{"formula": "NbCu₂SmSr₂O₈", "sg": "I4/mcm", "xc": "r2SCAN meta-GGA", "ΔE to next VB (same spin) [eV]": 0.00}
{"formula": "VSb₂O₅", "sg": "Pnma", "xc": "r2SCAN+U", "ΔE to next VB (same spin) [eV]": 0.00}
{"formula": "GdBi2O4F", "sg": "P4/mmm", "xc": "r2SCAN meta-GGA", "ΔE to next VB (same spin) [eV]": 0.17}
{"formula": "CdCuTl₂Br₆", "sg": "I4/m", "xc": "r2SCAN+rVV10", "ΔE to next VB (same spin) [eV]": 0.04}
{"formula": "NpGa₂PbCl₈", "sg": "P2/m", "xc": "r2SCAN+rVV10", "ΔE to next VB (same spin) [eV]": 0.01}
{"formula": "V₄O₇F₅", "sg": "P1", "xc": "r2SCAN+U", "ΔE to next VB (same spin) [eV]": 1.31}
{"formula": "MnCo₃Li₄O₈", "sg": "P-1", "xc": "r2SCAN+U", "ΔE to next VB (same spin) [eV]": 1.22}
{"formula": "U₃K₄O₁₀", "sg": "Cmmm", "xc": "r2SCAN+U", "ΔE to next VB (same spin) [eV]": 0.00, "energy separation between the spin-up and spin-down valence-band maxima [eV]": 0.47}
{"formula": "BaIn2PaBr8", "sg": "P2/m", "xc": "r2SCAN+rVV10", "ΔE to next VB (same spin) [eV]": 0.78, "energy separation between the spin-up and spin-down valence-band maxima [eV]": 0.76}
{"formula": "IrRh₂MgO₆", "sg": "R3", "xc": "r2SCAN meta-GGA", "ΔE to next VB (same spin) [eV]": 0.00}
{"formula": "C26H24CuF2N4O8", "sg": "P-1", "xc": "r2SCAN+rVV10", "ΔE to next VB (same spin) [eV]": 0.58, "energy separation between the spin-up and spin-down valence-band maxima [eV]": 0.32}
{"formula": "UDy₃K₃S₈", "sg": "R-3m", "xc": "r2SCAN+rVV10", "ΔE to next VB (same spin) [eV]": 0.05}
{"formula": "TaK₂Cl₄F₂", "sg": "C2/m", "xc": "r2SCAN+rVV10", "ΔE to next VB (same spin) [eV]": 2.93}
{"formula": "CoMgBaF₆", "sg": "C2/c", "xc": "r2SCAN+U", "ΔE to next VB (same spin) [eV]": 0.00, "energy separation between the spin-up and spin-down valence-band maxima [eV]": 0.87}
{"formula": "FeRu₂(CO)₆Cl₆·8H₂O", "sg": "P-1", "xc": "r2SCAN+U+rVV10", "ΔE to next VB (same spin) [eV]": 1.67, "energy separation between the spin-up and spin-down valence-band maxima [eV]": 1.16}
{"formula": "BiCrTiO6", "sg": "P42nm", "xc": "r2SCAN+U", "ΔE to next VB (same spin) [eV]": 0.40}
{"formula": "C₅H₆MnN₈", "sg": "Fdd2", "xc": "r2SCAN+rVV10", "ΔE to next VB (same spin) [eV]": 0.07}
{"formula": "KPuTiO6", "sg": "P-31c", "xc": "r2SCAN meta-GGA", "ΔE to next VB (same spin) [eV]": 0.00}
{"formula": "MnHgPbCl₆", "sg": "P-31c", "xc": "r2SCAN+U+rVV10", "ΔE to next VB (same spin) [eV]": 0.07}
{"formula": "CrSmS₃", "sg": "Pnma", "xc": "r2SCAN meta-GGA", "ΔE to next VB (same spin) [eV]": 0.00}
{"formula": "Tl3ZnMn2F9", "sg": "P-3m1", "xc": "r2SCAN+U", "ΔE to next VB (same spin) [eV]": 0.00}
{"formula": "AuSrTeO₆", "sg": "C2", "xc": "r2SCAN meta-GGA", "ΔE to next VB (same spin) [eV]": 0.85}
{"formula": "WCrLa₃O₆S₃", "sg": "P6₃/m", "xc": "r2SCAN meta-GGA", "ΔE to next VB (same spin) [eV]": 0.35}
{"formula": "BaLaFeTiO6", "sg": "F-43m", "xc": "r2SCAN+U", "ΔE to next VB (same spin) [eV]": 0.00}
{"formula": "MnYRbSe₃", "sg": "Cmcm", "xc": "r2SCAN+rVV10", "ΔE to next VB (same spin) [eV]": 0.00}
{"formula": "CsNp(SO4)2", "sg": "P21/c", "xc": "r2SCAN meta-GGA", "ΔE to next VB (same spin) [eV]": 0.00, "energy separation between the spin-up and spin-down valence-band maxima [eV]": 2.94}
{"formula": "FeO (ferrous oxide)", "sg": "C2/m", "xc": "r2SCAN+U", "ΔE to next VB (same spin) [eV]": 1.18}
{"formula": "β-RbMnCl₃·2H₂O", "xc": "r2SCAN+U", "ΔE to next VB (same spin) [eV]": 0.12}
{"formula": "Ir₂AlBa₅O₁₁", "sg": "Pnma", "xc": "r2SCAN meta-GGA", "ΔE to next VB (same spin) [eV]": 0.00}
{"formula": "C32H32CuN2O10", "sg": "P-1", "xc": "r2SCAN+rVV10", "ΔE to next VB (same spin) [eV]": 0.77, "energy separation between the spin-up and spin-down valence-band maxima [eV]": 0.57}
{"formula": "Pu₂SrCs₃O₉", "sg": "Cm", "xc": "r2SCAN meta-GGA", "ΔE to next VB (same spin) [eV]": 0.75}
{"formula": "C₂₆H₂₄Cl₂CoN₄O₈", "sg": "P-1", "xc": "r2SCAN+rVV10", "ΔE to next VB (same spin) [eV]": 0.04, "energy separation between the spin-up and spin-down valence-band maxima [eV]": 0.21}